Computed values

With Meep, on r2SCAN with the gap of HSE06, we obtain for Mg9Zn3N8 [P4/mmm] a polarization extinction ratio (PER) of the wire grid at 193 nm of 35.1 dB and a 193 nm transmittance as a wire-grid polarizer of 29 %.